Computed values

crystal	symmetry	functional	formation energy [eV per atom]
SrPdGa3	Cmcm	r2SCAN meta-GGA	-0.66
Cu5Ga3	Cmcm	r2SCAN meta-GGA	-0.07
Ag5Bi2F12	C2/m	r2SCAN meta-GGA	-1.73
Pd2AuZn3	P4/mmm	r2SCAN meta-GGA	-0.46
Mg12Pd6Ga	R-3	r2SCAN meta-GGA	-0.45
RbLiCaBr4	P21/m	r2SCAN+rVV10	-2.03
Hf2Rh5Ge	Pbam	r2SCAN meta-GGA	-0.95
C7H5N4Tl	C2/c	r2SCAN+rVV10	0.08